Compound; Space group; System; Functional; Result
RbKAu2; Amm2; -; PET-MAD-S 1.6 (machine-learned potential); "shear modulus (Hill average) 7.53 GPa; Young's modulus (Hill average) 19.69 GPa; Poisson's ratio (Hill average) 0.307; longitudinal speed of sound in a polycrystal 2.072 km/s; transverse speed of sound in a polycrystal 1.092 km/s; elastic Debye temperature 112.1 K"
Sc12In3Sn intermetallic; P4/mmm, No. 123; substitutional Cd impurity at the In site (site 1 of 2), 1 out of 6; hybrid DFT (HSE06); density of states within about 0.4 eV of the Fermi level 1.238 states/eV per atom
Cd2Pb2PAs3; C2; -; BEEF-vdW; "shear modulus (Hill average) 17.55 GPa; Young's modulus (Hill average) 45.96 GPa; highest zone-centre vibration of the computed cell 258.0 cm⁻¹; Poisson's ratio (Hill average) 0.309; longitudinal speed of sound in a polycrystal 3.261 km/s; transverse speed of sound in a polycrystal 1.713 km/s"
VRh6Ga; P4/mmm; neutral Rh vacancy (next to 8 Rh and 4 V), 32-atom cell; SG4; density of states within about 0.4 eV of the Fermi level 0.964 states/eV per atom